We ran r2SCAN meta-GGA on Mg3GaN in Pm-3m and found that its Ga 4s orbital occupancy per atom is 1.7, its occupied Ga 4s band centre relative to E<sub>F</sub> is -6.30 eV, its Ga 4p orbital occupancy per atom is 3.3, its occupied Ga 4p band centre relative to E<sub>F</sub> is -2.04 eV, its N 2p orbital occupancy per atom is 5.0 and its occupied N 2p band centre relative to E<sub>F</sub> is -3.57 eV.

When Au<sub>6</sub>LaY<sub>2</sub> in Immm is calculated with r2SCAN meta-GGA, the La 5d orbital occupancy per atom is 2.2, the occupied La 5d band centre relative to E<sub>F</sub> is -2.79 eV, the La 4f orbital occupancy per atom is 0.2, the occupied La 4f band centre relative to E<sub>F</sub> is -2.44 eV, the Y 4d orbital occupancy per atom is 2.1 and the occupied Y 4d band centre relative to E<sub>F</sub> is -2.89 eV.

We ran r2SCAN meta-GGA on PdSmSn in Pnma and found that its Sm 5d orbital occupancy per atom is 2.1, its occupied Sm 5d band centre relative to E<sub>F</sub> is -2.20 eV, its Pd 4d orbital occupancy per atom is 9.3, its occupied Pd 4d band centre relative to E<sub>F</sub> is -3.21 eV, its Sn 5s orbital occupancy per atom is 1.3 and its occupied Sn 5s band centre relative to E<sub>F</sub> is -7.65 eV.

When ScVGe in I4/mmm is calculated with r2SCAN meta-GGA, the Sc 3d orbital occupancy per atom is 1.8, the occupied Sc 3d band centre relative to E<sub>F</sub> is -1.75 eV, the V 3d orbital occupancy per atom is 3.9, the occupied V 3d band centre relative to E<sub>F</sub> is -1.37 eV, the Ge 4s orbital occupancy per atom is 1.4 and the occupied Ge 4s band centre relative to E<sub>F</sub> is -8.76 eV.